PBE run on Sb8Se6Te3S3, sheet finished: hole mass (harmonic mean over directions) = 0.530 m_e
PBE run on Y4P2Se3 (P-43m, cubic) finished: hole mass (harmonic mean over directions) = 0.215 m_e, shear modulus (Hill average) = 6.56 GPa, Young's modulus (Hill average) = 18.70 GPa, elastic constant C11 = 63.21 GPa, elastic constant C12 = 30.09 GPa, elastic constant C44 = 3.13 GPa
PBE+D3(BJ) run on InTe (indium monotelluride) (P-6m2, hexagonal), freestanding sheet, layer count 3 finished: hole mass (harmonic mean over directions) = 0.905 m_e
PBE+D3(BJ) run on ZrV2O6H2 (P-3m1, trigonal) (remark: doubtful) finished: hole mass (harmonic mean over directions) = 2.358 m_e
r2SCAN run on CsKAgSbCl6 (F-43m) finished: hole mass (harmonic mean over directions) = 0.422 m_e
r2SCAN run on CsTl3Sn2Cl12 (P-4m2, tetragonal) (remark: doubtful) finished: hole mass (harmonic mean over directions) = 1.768 m_e
RPBE run on Mg2CdZnS4 (P3m1, trigonal) finished: hole mass (harmonic mean over directions) = 0.628 m_e
rev-vdW-DF2 run on TlInAl2Br8 (P-1, triclinic), freestanding sheet, 1-layer-thick film finished: hole mass (harmonic mean over directions) = 0.657 m_e
revTPSS run on Zr2SSe3 (Cm) finished: hole mass (harmonic mean over directions) = 0.363 m_e
PBEsol run on Ga2AlP2As (Imm2) finished: hole mass (harmonic mean over directions) = 0.213 m_e, shear modulus (Hill average) = 47.47 GPa, Young's modulus (Hill average) = 119.0 GPa, Poisson's ratio (Hill average) = 0.253, Vickers hardness (empirical estimate) = 7.168 GPa
PBE run on GeCrTe3, freestanding sheet finished: hole mass (harmonic mean over directions) = 0.189 m_e, largest spin moment on one atom = 2.854 μB
r2SCAN run on KF (potassium fluoride) (Fm-3m, cubic) (remark: doubtful) finished: hole mass (harmonic mean over directions) = 2.885 m_e
PBE+D3(BJ) run on 24H-cadmium iodide, freestanding sheet, layer count 2 finished: hole mass (harmonic mean over directions) = 0.631 m_e
PBE run on BaSrZr2O6 (Pmn21) (remark: doubtful) finished: hole mass (harmonic mean over directions) = 3.760 m_e
WC run on YScAlN3 (Pmmm) finished: hole mass (harmonic mean over directions) = 0.410 m_e
WC run on BiSbSeTe2 (Cm, monoclinic) finished: hole mass (harmonic mean over directions) = 0.260 m_e